Calculated properties

Formula & System & Theory & Remark & Barrier height from the adsorbed reactant to the transition state [eV] \\
\hline
reaction IrCp(CO)2* → IrCp(CO)* + CO* on Ir(111) precovered with 5.6 NH per nm² & slab area 1.61 × 10⁻¹⁴ cm² per cell & r2SCAN+rVV10//rev-vdW-DF2 & the same calculation in rev-vdW-DF2 missed its lab check on clean surfaces' barriers; the layer rearranges into a lower form than its reference; the layer has a lower arrangement that the search missed; counts from the reactant's rearranged layer; the top may be too high, as its layer is in a higher form than the reactant's; the search may have missed a lower arrangement of the layer & 0.62 \\